r2SCAN+rVV10 predicts that Pt2IrO6 (C2/m) has a phonon free energy at 50 K of 77 meV atom⁻¹, a phonon free energy at 100 K of 76 meV atom⁻¹, a phonon free energy at 200 K of 68 meV atom⁻¹, a phonon free energy at 298 K of 54 meV atom⁻¹, a phonon free energy at 600 K of -21 meV atom⁻¹ and a phonon free energy at 1000 K of -175 meV atom⁻¹.
r²SCAN predicts that Ca2PtN2 (No. 139) has a phonon free energy at 50 K of 52 meV atom⁻¹, a phonon free energy at 100 K of 50 meV atom⁻¹, a phonon free energy at 200 K of 37 meV atom⁻¹, a phonon free energy at 298 K of 15 meV atom⁻¹, a phonon free energy at 600 K of -90 meV atom⁻¹ and a phonon free energy at 1000 K of -287 meV atom⁻¹.
r2SCAN+rVV10 gives stannite Cu2MnGeTe4 a phonon free energy at 50 K of 23 meV atom⁻¹, a phonon free energy at 100 K of 17 meV atom⁻¹, a phonon free energy at 200 K of -9 meV atom⁻¹, a phonon free energy at 298 K of -46 meV atom⁻¹, a phonon free energy at 600 K of -203 meV atom⁻¹ and a phonon free energy at 1000 K of -472 meV atom⁻¹.
r²SCAN gives MgO (R-3m) a phonon free energy at 50 K of 74 meV atom⁻¹, a phonon free energy at 100 K of 73 meV atom⁻¹, a phonon free energy at 200 K of 69 meV atom⁻¹, a phonon free energy at 298 K of 58 meV atom⁻¹, a phonon free energy at 600 K of -10 meV atom⁻¹ and a phonon free energy at 1000 K of -156 meV atom⁻¹.
r²SCAN gives Co2FeSi (No. 225) a phonon free energy at 50 K of 47 meV atom⁻¹, a phonon free energy at 100 K of 46 meV atom⁻¹, a phonon free energy at 200 K of 37 meV atom⁻¹, a phonon free energy at 298 K of 18 meV atom⁻¹, a phonon free energy at 600 K of -80 meV atom⁻¹ and a phonon free energy at 1000 K of -268 meV atom⁻¹.
r²SCAN gives Al6(BO3)5F3 (P63/m) a phonon free energy at 50 K of 110 meV atom⁻¹, a phonon free energy at 100 K of 110 meV atom⁻¹, a phonon free energy at 200 K of 106 meV atom⁻¹, a phonon free energy at 298 K of 98 meV atom⁻¹, a phonon free energy at 600 K of 46 meV atom⁻¹ and a phonon free energy at 1000 K of -72 meV atom⁻¹.
r²SCAN predicts that SrZnOTe (P63mc) has a phonon free energy at 50 K of 33 meV atom⁻¹, a phonon free energy at 100 K of 29 meV atom⁻¹, a phonon free energy at 200 K of 8 meV atom⁻¹, a phonon free energy at 298 K of -23 meV atom⁻¹, a phonon free energy at 600 K of -160 meV atom⁻¹ and a phonon free energy at 1000 K of -400 meV atom⁻¹.
r²SCAN gives ordered Ga0.25Al0.75P (No. 215) a phonon free energy at 50 K of 55 meV atom⁻¹, a phonon free energy at 100 K of 53 meV atom⁻¹, a phonon free energy at 200 K of 43 meV atom⁻¹, a phonon free energy at 298 K of 25 meV atom⁻¹, a phonon free energy at 600 K of -70 meV atom⁻¹ and a phonon free energy at 1000 K of -252 meV atom⁻¹.
r²SCAN gives L12 TiRh3 a phonon free energy at 50 K of 32 meV atom⁻¹, a phonon free energy at 100 K of 30 meV atom⁻¹, a phonon free energy at 200 K of 13 meV atom⁻¹, a phonon free energy at 298 K of -14 meV atom⁻¹, a phonon free energy at 600 K of -140 meV atom⁻¹ and a phonon free energy at 1000 K of -366 meV atom⁻¹.
r2SCAN+rVV10 gives lithium hydrogen sulfate (No. 14) a phonon free energy at 50 K of 126 meV atom⁻¹, a phonon free energy at 100 K of 124 meV atom⁻¹, a phonon free energy at 200 K of 116 meV atom⁻¹, a phonon free energy at 298 K of 103 meV atom⁻¹, a phonon free energy at 600 K of 34 meV atom⁻¹ and a phonon free energy at 1000 K of -104 meV atom⁻¹.
r2SCAN+rVV10 gives scandium(III) telluride (No. 11) a phonon free energy at 50 K of 24 meV atom⁻¹, a phonon free energy at 100 K of 19 meV atom⁻¹, a phonon free energy at 200 K of -5 meV atom⁻¹, a phonon free energy at 298 K of -40 meV atom⁻¹, a phonon free energy at 600 K of -192 meV atom⁻¹ and a phonon free energy at 1000 K of -453 meV atom⁻¹.
r2SCAN+rVV10 gives Ba2Zn2P3 (No. 12) a phonon free energy at 50 K of 30 meV atom⁻¹, a phonon free energy at 100 K of 25 meV atom⁻¹, a phonon free energy at 200 K of 5 meV atom⁻¹, a phonon free energy at 298 K of -27 meV atom⁻¹, a phonon free energy at 600 K of -166 meV atom⁻¹ and a phonon free energy at 1000 K of -411 meV atom⁻¹.
r²SCAN predicts that Ag2C2O5 (No. 1) has a phonon free energy at 50 K of 94 meV atom⁻¹, a phonon free energy at 100 K of 90 meV atom⁻¹, a phonon free energy at 200 K of 74 meV atom⁻¹, a phonon free energy at 298 K of 52 meV atom⁻¹, a phonon free energy at 600 K of -48 meV atom⁻¹ and a phonon free energy at 1000 K of -230 meV atom⁻¹.
r2SCAN+rVV10 predicts that perovskite BaZrS3 (Pnma) has a phonon free energy at 50 K of 32 meV atom⁻¹, a phonon free energy at 100 K of 27 meV atom⁻¹, a phonon free energy at 200 K of 7 meV atom⁻¹, a phonon free energy at 298 K of -24 meV atom⁻¹, a phonon free energy at 600 K of -160 meV atom⁻¹ and a phonon free energy at 1000 K of -401 meV atom⁻¹.
r²SCAN gives half-Heusler NiZnSb a phonon free energy at 50 K of 27 meV atom⁻¹, a phonon free energy at 100 K of 23 meV atom⁻¹, a phonon free energy at 200 K of 2 meV atom⁻¹, a phonon free energy at 298 K of -30 meV atom⁻¹, a phonon free energy at 600 K of -172 meV atom⁻¹ and a phonon free energy at 1000 K of -419 meV atom⁻¹.
r2SCAN+U predicts that K2Mn(SeO4)2·2H2O (No. 2) has a phonon free energy at 50 K of 118 meV atom⁻¹, a phonon free energy at 100 K of 115 meV atom⁻¹, a phonon free energy at 200 K of 104 meV atom⁻¹, a phonon free energy at 298 K of 86 meV atom⁻¹, a phonon free energy at 600 K of -1 meV atom⁻¹ and a phonon free energy at 1000 K of -165 meV atom⁻¹.
r²SCAN predicts that GaGeO3 (No. 162) has a phonon free energy at 50 K of 73 meV atom⁻¹, a phonon free energy at 100 K of 72 meV atom⁻¹, a phonon free energy at 200 K of 65 meV atom⁻¹, a phonon free energy at 298 K of 51 meV atom⁻¹, a phonon free energy at 600 K of -26 meV atom⁻¹ and a phonon free energy at 1000 K of -183 meV atom⁻¹.
r²SCAN gives YVS3 (No. 62) a phonon free energy at 50 K of 39 meV atom⁻¹, a phonon free energy at 100 K of 37 meV atom⁻¹, a phonon free energy at 200 K of 23 meV atom⁻¹, a phonon free energy at 298 K of -2 meV atom⁻¹, a phonon free energy at 600 K of -118 meV atom⁻¹ and a phonon free energy at 1000 K of -330 meV atom⁻¹.
r²SCAN predicts that quartz-type aluminum arsenate has a phonon free energy at 50 K of 86 meV atom⁻¹, a phonon free energy at 100 K of 85 meV atom⁻¹, a phonon free energy at 200 K of 76 meV atom⁻¹, a phonon free energy at 298 K of 61 meV atom⁻¹, a phonon free energy at 600 K of -16 meV atom⁻¹ and a phonon free energy at 1000 K of -171 meV atom⁻¹.
r²SCAN predicts that ZnInGaSe2S2 (C2) has a phonon free energy at 50 K of 33 meV atom⁻¹, a phonon free energy at 100 K of 28 meV atom⁻¹, a phonon free energy at 200 K of 9 meV atom⁻¹, a phonon free energy at 298 K of -21 meV atom⁻¹, a phonon free energy at 600 K of -156 meV atom⁻¹ and a phonon free energy at 1000 K of -394 meV atom⁻¹.
r²SCAN predicts that InAlRuO6 (No. 163) has a phonon free energy at 50 K of 74 meV atom⁻¹, a phonon free energy at 100 K of 73 meV atom⁻¹, a phonon free energy at 200 K of 66 meV atom⁻¹, a phonon free energy at 298 K of 52 meV atom⁻¹, a phonon free energy at 600 K of -23 meV atom⁻¹ and a phonon free energy at 1000 K of -179 meV atom⁻¹.
r²SCAN gives Ba3NF3 (No. 11) a phonon free energy at 50 K of 29 meV atom⁻¹, a phonon free energy at 100 K of 25 meV atom⁻¹, a phonon free energy at 200 K of 3 meV atom⁻¹, a phonon free energy at 298 K of -29 meV atom⁻¹, a phonon free energy at 600 K of -170 meV atom⁻¹ and a phonon free energy at 1000 K of -416 meV atom⁻¹.
r²SCAN predicts that CuScSe2 (C2/m) has a phonon free energy at 50 K of 28 meV atom⁻¹, a phonon free energy at 100 K of 24 meV atom⁻¹, a phonon free energy at 200 K of 3 meV atom⁻¹, a phonon free energy at 298 K of -29 meV atom⁻¹, a phonon free energy at 600 K of -169 meV atom⁻¹ and a phonon free energy at 1000 K of -415 meV atom⁻¹.
r2SCAN+rVV10 predicts that GaCrSe3 (Cmc21) has a phonon free energy at 50 K of 32 meV atom⁻¹, a phonon free energy at 100 K of 28 meV atom⁻¹, a phonon free energy at 200 K of 10 meV atom⁻¹, a phonon free energy at 298 K of -20 meV atom⁻¹, a phonon free energy at 600 K of -152 meV atom⁻¹ and a phonon free energy at 1000 K of -387 meV atom⁻¹.